Crystal, Space group, Functional, Result, measured
V2Mo2O11, C2/m, r2SCAN, theoretical density 3.85 g/cm³; energy relative to competing phases 28 meV/atom; cohesive energy 5.69 eV/atom, -
CsCu5O3, P-3m1, r2SCAN+U+rVV10, theoretical density 5.57 g/cm³; energy relative to competing phases 38 meV/atom, -
CsPt3In5Ga, Pmmn, r2SCAN+rVV10, theoretical density 9.02 g/cm³; cohesive energy 4.00 eV/atom; DOS(EF) 0.438 per eV per atom, -
LiZn2PSe, R3m, r2SCAN+rVV10, theoretical density 4.51 g/cm³; energy relative to competing phases 21 meV/atom; cohesive energy 2.95 eV/atom, -
MoPd25Sn6, Pm-3m, r2SCAN, theoretical density 11.44 g/cm³; energy relative to competing phases 25 meV/atom; cohesive energy 4.36 eV/atom; DOS(EF) 0.34 per eV per atom, -
B14O, R3m, r2SCAN, theoretical density 2.40 g/cm³; energy relative to competing phases 220 meV/atom; cohesive energy 6.10 eV/atom, -
Sn3SiO4(PO4)2, P2_12_12_1, r2SCAN, theoretical density 4.23 g/cm³; energy relative to competing phases 74 meV/atom; cohesive energy 5.24 eV/atom, -
Be2SiC2, P4_2/nmc, r2SCAN, theoretical density 2.84 g/cm³; energy relative to competing phases 187 meV/atom; cohesive energy 5.61 eV/atom, -
zinc oxide, -, r2SCAN+rVV10, theoretical density 5.75 g/cm³; energy relative to competing phases -951 meV/atom; cohesive energy 3.91 eV/atom, "density 5.61 g/cm³ (zincite), cohesive energy 174 kcal/mol"
TlAcTe2, R-3m, r2SCAN+rVV10, theoretical density 7.15 g/cm³; energy relative to competing phases 19 meV/atom; cohesive energy 4.11 eV/atom, -
CaMo2F14, R-3, r2SCAN+U+rVV10, theoretical density 3.56 g/cm³; energy relative to competing phases 35 meV/atom, -
Ba7I2F12, P-3m1, r2SCAN, theoretical density 4.79 g/cm³; energy relative to competing phases 56 meV/atom; cohesive energy 5.15 eV/atom, -
Sr2CaHgMo4O16, P-4, r2SCAN+rVV10, theoretical density 5.38 g/cm³; energy relative to competing phases 15 meV/atom; cohesive energy 5.65 eV/atom, -
α-vanadyl sulfate, -, r2SCAN, theoretical density 3.40 g/cm³; energy relative to competing phases 15 meV/atom; cohesive energy 5.03 eV/atom, "density 3.36 g/cm³ (α, powder, X-ray density)"
Hf11Mn2Os8Ir3, P-3m1, r2SCAN, theoretical density 17.17 g/cm³; energy relative to competing phases 64 meV/atom; cohesive energy 7.50 eV/atom; DOS(EF) 0.15 per eV per atom, -
Lu2SeS2, C2/c, r2SCAN+rVV10, theoretical density 6.70 g/cm³; energy relative to competing phases 25 meV/atom; cohesive energy 5.84 eV/atom, -
Hf5Sb3, P6_3/mcm, r2SCAN, theoretical density 12.08 g/cm³; energy relative to competing phases 64 meV/atom; cohesive energy 5.42 eV/atom; DOS(EF) 0.89 per eV per atom, -
ScIrTe, F-43m, r2SCAN, theoretical density 9.68 g/cm³; energy relative to competing phases 76 meV/atom; cohesive energy 5.49 eV/atom, -
WTeO6, P2_1/c, r2SCAN+U, theoretical density 7.01 g/cm³; energy relative to competing phases 18 meV/atom, -
MgBeF4, I4_1/amd, r2SCAN, theoretical density 3.15 g/cm³; energy relative to competing phases 38 meV/atom; cohesive energy 5.14 eV/atom, -
Ni7Rh2O10, P-1, r2SCAN+U, theoretical density 6.93 g/cm³; energy relative to competing phases 59 meV/atom, -
La8Bi7IO32, P1, r2SCAN, theoretical density 7.46 g/cm³; energy relative to competing phases 48 meV/atom; cohesive energy 5.01 eV/atom, -
CdFe16Ge7O32, P-43m, r2SCAN+U, theoretical density 5.52 g/cm³; energy relative to competing phases 20 meV/atom; DOS(EF) 0.25 per eV per atom, -
Mg5Mn2O8, Immm, r2SCAN+U, theoretical density 3.96 g/cm³; energy relative to competing phases 28 meV/atom, -